Simulation summary

DFT-r2SCAN predicts that ScMgRhAu [F-43m] has a spectral reflectance R(λ) at 450 nm of 41 %, a spectral reflectance R(λ) at 550 nm of 41 %, a spectral reflectance R(λ) at 633 nm of 58 % and a spectral reflectance R(λ) at 650 nm of 62 %.